Computed values

crystal & space group & case & method & remark & result \\
\hline
theta-aluminum(III) oxide & C2/m & migration of the Zn interstitial, path: the lowest for long-range travel along one line, charge 0 & PBEsol & a rival form or path lies close; not checked against measurements & migration volume ΔV$_{m}$ = ∂E$_{m}$/∂P 4.5 Å^3; rate of change of the diffusion barrier with equibiaxial tensile strain in the (001) plane -48 meV/%; change in migration barrier per unit tensile strain, uniaxial stress along [100] -25 meV/% \\
gallium monoarsenide & - & diffusion of the S$_{\mathrm{As}}$-Vac$_{\mathrm{As}}$ complex, path: the lowest for long-range travel, charge -2 & PBEsol & a rival form or path lies close; the same calculation in r2SCAN missed its lab check & migration volume ΔV$_{m}$ = ∂E$_{m}$/∂P -10.3 Å^3; biaxial strain sensitivity of the activation energy for migration, (001) plane, tension positive, signed minimum over orientations -30 meV/%; maximum ∂E$_{m}$/∂ε$_{biax}$ over orientations, (001) plane, tensile strain positive 118 meV/%; min. dE_m/dε over orientations (uniaxial stress ∥ [110], tensile ε > 0) -89 meV/%; upper limit over orientations of the slope of hopping barrier versus tensile strain, uniaxial loading along [110] 145 meV/% \\